Simulation summary

DFT-PBE gives CoTa<sub>2</sub>C<sub>2</sub> [No. 128] a formation energy of 0.02 eV per atom. PET-OMat-S (machine-learned potential) predicts that In<sub>3</sub>P<sub>2</sub>As [No. 156] has a formation energy of -0.23 eV per atom.